Simulation summary

Compound, Symmetry, Method, Calculated absorption onset relative to the band gap [eV], Energy at which direct absorption first reaches 10 per micrometre [eV], Direct absorption coefficient at 589 nm [per μm], Theoretical maximum power conversion efficiency of a 0.5 μm thick solar cell from direct absorption [%]
Sr3Si4P6, P21/m, r2SCAN shifted to the HSE06 gap, 1.00, 2.92, 0.66, 11.1